Computed values

Experiment gives CdY (Pm-3m) a = 3.719 Å (CsCl type, 298 K). Within DFT (PBEsol), CdY [Pm-3m] is found to have a density of 6.691 g/cm³, a mean distance to the nearest neighbour of 3.190 Å, a lattice constant a of 3.683 Å and a mean distance from the Cd site to its 8 nearest neighbours of 3.190 Å.
Within SCAN+rVV10, FeHf2NiO6 [R3] (remark: doubtful) is found to have a calculated band gap of 0.84 eV.